DFT results

| formula | space group | system | functional | remark | quadrupole coupling eQVzz/h of ⁹³Nb [MHz] |
|---|---|---|---|---|---|
| 4H-silicon carbide | P63mc | niobium atom occupying a silicon lattice site, 4H polytype, charge -1, spin 1, on the quasi-cubic site of Si, about C3v symmetry, nucleus: Nb with 5 C at 2.08 to 2.78 Å, part of the defect and with the most spin | r²SCAN on HSE06 geometries | not checked against measurements | -26.5 |
| monoclinic hafnium oxide | - | niobium atom occupying a hafnium lattice site neighboring a nitrogen atom occupying an oxygen lattice site, charge +1, spin 1/2, on the O site with 3 Hf at a mean 2.08 Å, about C1 symmetry, nucleus: Nb with 6 O at 1.92 to 2.20 Å and 1 N at 2.01 Å, part of the defect, 2.01 Å from the atom with the most spin | r²SCAN on HSE06 geometries | not checked against measurements; this charge is never the stable one; the sign means little, as η is near 1 | 51.1 |
| m-zirconia | - | yttrium atom occupying a zirconium lattice site neighboring a niobium atom occupying a zirconium lattice site, charge +1, spin 1/2, about C1 symmetry, nucleus: Nb with 7 O at 1.89 to 2.28 Å, part of the defect, 3.69 Å from the atom with the most spin | PBEsol on HSE06 geometries | not checked against measurements; the sign means little, as η is near 1 | -68.8 |